1. 2×1-reconstructed clean Si(001), reaction H2Se(g) → SeH* + H* (dissociative adsorption) at facing atoms of two dimer rows (bare Si and bare Si), 2.36 nm² cell: RPBE//r²SCAN+rVV10 (remark: not checked against measurements; a state with two lone dangling bonds may have a lower, spin-polarized form) E$_{rxn}$ (product vs. separated reactants) -1.71 eV
2. heavily Cd-doped 4H-SiC (P6_3mc) with 6.25% substitution on the Si sublattice (3.0×10²¹ cm⁻³), periodic array of neutral dopants, site beside 4 C (hexagonal), at the undoped r2SCAN lattice, site symmetry 3m, no spin-orbit coupling: HSE06 on r²SCAN geometries (remark: not checked against measurements; another form is close in energy, and other methods may prefer it; the valence band edge is ill-defined) calculated centroid of the second-lowest minority-spin impurity band in the band gap, measured from the valence band maximum 1.15 eV, calculated lower edge of the second-lowest minority-spin impurity band in the band gap relative to the VBM 0.51 eV, calculated top of the second-lowest minority-spin impurity band in the gap above the valence band edge 1.51 eV, occupation of the second-lowest minority-spin in-gap impurity band 4 %, Cd character of the second-lowest minority-spin in-gap impurity band 22 %, share of the second-lowest minority-spin intragap impurity band carried by the host atoms adjacent to the Cd dopant 58 %
3. bare Ru(0001), surface Ru atom (bonded to 9 Ru, and to N and Zr of the adsorbate; 0.2 Å above the adsorbate-free surface's top heavy atom; one of 2 alike) beside intact adsorbed Zr(NEtMe)4, coverage 0.63 per nm²: RPBE ΔSCF on r²SCAN+rVV10 geometries (remark: its lab check passed, but had no case like this) binding energy of the Ru 3d5/2 photoemission line (zero at the Fermi level, calibrated using one measured line) 279.73 eV, ΔE$_{B}$(Ru 3d5/2) relative to the substrate line -0.27 eV
4. monoclinic As$_{2}$Se$_{3}$, Ni substituting for As ($\mathrm{Ni_{As}}$), on the 4e site with 3 Se neighbours at a mean 2.42 Å, with the pure elements as reservoirs: rev-vdW-DF2 with HSE06 band edges (remark: not checked against measurements) defect formation energy with E$_{F}$ halfway between the VBM and CBM 0.98 eV, equilibrium charge state for a mid-gap Fermi level 0.00 e
5. ordered Hf$_{0.5}$Zr$_{0.5}$O$_{2}$ (P2$_{1}$, monoclinic), Cd substituting for Hf ($\mathrm{Cd_{Hf}}$), an ordered alloy, in the growth that favours it most, with chemical potentials relative to the elements of -1.42 eV for Cd and -9.21 eV for Hf: r²SCAN with HSE06 band edges (remark: not checked against measurements) formation energy (charge 0, Fermi level at VBM) 3.54 eV, formation energy (charge -1, Fermi level at VBM) 4.49 eV, formation energy (charge -2, Fermi level at VBM) 5.62 eV, defect formation energy with E$_{F}$ halfway between the VBM and CBM -0.09 eV
6. monoclinic HfO2 (P21/c), Ba on Hf's site next to W on Hf's site, charge -1, spin 1/2, about C1 symmetry, nucleus: W with 6 O at 1.76 to 2.11 Å, part of the defect and with the most spin: HSE atomic spin population (Voronoi partitioning) 0.766 electrons, s-orbital spin population in the atom's PAW sphere 0.045 electrons, spin-up minus spin-down p occupation in the atom's PAW sphere 0.004 electrons, N$_{d}$↑ − N$_{d}$↓ in the atom's PAW sphere 0.744 electrons, f component of the site's PAW-sphere spin magnetisation 0.001 electrons
7. ScAl (Pm$\bar{3}$m, cubic), La substituting for Al ($\mathrm{La_{Al}}$), rich limits set by the pure elements or spontaneous vacancies, ignoring other compounds: PBEsol on r²SCAN geometries (remark: not checked against measurements; may not be converged with the cell's size) solution energy of La under Sc-rich conditions, relative to bulk La 1.67 eV, solution energy of La under Al-rich conditions, relative to bulk La 2.60 eV
8. low-cristobalite SiO$_{2}$(101) carrying 4.9 single (Q³) SiOH groups per 100 Å², reaction Zn-O-H* + Zr(NMe2)4 → Zn-O-Zr(NMe2)3* + HNMe2 (next cycle's ligand exchange; following O-H* + ZnMe2 → O-ZnMe* + CH4 and then O-ZnMe* + H2O → O-Zn(OH)* + CH4; the grafted Zn is bonded to one O and one OH of the surface), 1.63 nm² cell: transition-state theory on r²SCAN+rVV10 (remark: this method missed its lab check on barriers; a barrierless path may exist; the products lie above the transition state) base-10 log of the elementary-step rate constant, in s⁻¹, from the adsorbed initial state at 100 °C 9.8, base-10 log of the elementary-step rate constant, in s⁻¹, from the adsorbed initial state at 200 °C 10.4, base-10 log of the elementary-step rate constant, in s⁻¹, from the adsorbed initial state at 300 °C 10.8, base-10 log of the elementary-step rate constant, in s⁻¹, from the adsorbed initial state at 400 °C 11.1
9. an O vacancy with added S near the interface of amorphous HfO2 on amorphous In2O3, 0.0 Å into the amorphous HfO2 from interface 1: HSE (remark: one site in one model; a lower state of another sort isn't counted; a lower structure may be missing; the defect moves or rebonds away from this site; includes a wider rearrangement of the stack; an unsure charge correction; its depth differs with its charge; not checked against measurements) S binding energy with E$_{F}$ at the valence band edge of a-In$_{2}$O$_{3}$ (free-atom reference, positive = bound) 9.36 eV, detachment energy of sulfur as a free atom when the Fermi level lies at midgap of amorphous In$_{2}$O$_{3}$ 5.29 eV
10. decomposition of Co(CH$_{2}$CHCH$_{2}$)(CO)$_{3}$* to Co(CH$_{2}$CHCH)(CO)$_{3}$* + H* over Co/Si-terminated CoSi(100) in the presence of coadsorbed CH$_{3}$ (5.1 nm⁻²), 1.56 nm² cell: harmonic transition-state theory on optB88-vdW//rev-vdW-DF2 (remark: the same calculation in rev-vdW-DF2 missed its lab check on clean surfaces' barriers; may be too fast, as any rise to the separated fragments isn't counted) log10 of the rate constant of the forward reaction in s⁻¹ at 200 °C 7.6, log10 of the rate constant of the forward reaction in s⁻¹ at 300 °C 8.6, log10 of the rate constant of the forward reaction in s⁻¹ at 400 °C 9.2, log10(s$_{r}$) at 300 °C, with s$_{r}$ the reactive sticking coefficient without blocking by the layer 0.0
11. AlCl2I adsorbed on Al/Cu-terminated θ-CuAl2 (101) slab: detailed balance with unit sticking on rev-vdW-DF2 (remark: this method missed its lab check on binding energies) log10 of the desorption rate constant in s⁻¹ at 200 °C -0.6, log10 of the desorption rate constant in s⁻¹ at 300 °C 2.4, log10 of the desorption rate constant in s⁻¹ at 400 °C 4.4
12. hexagonal GaN, Sn substituting for Ga paired with Li substituting for Ga ($\mathrm{Sn_{Ga}}$–$\mathrm{Li_{Ga}}$), charge 0, spin 1/2, about C1 symmetry, nucleus: Li with 4 N at 1.94 to 2.34 Å, part of the defect, 2.34 Å from the atom with the most spin: r²SCAN on HSE06 geometries ⁷Li Fermi contact coupling A$_{iso}$ -7.77 MHz, ⁷Li dipolar hyperfine coupling T (A∥ = a$_{iso}$ + 2T) 2.63 MHz, C$_{Q}$(⁷Li) -0.35 MHz, atomic spin population (Voronoi partitioning) 0.021 electrons